[PET-OMat-S (machine-learned potential)] PdErAs [#216]: energy of formation = -1.08 eV per atom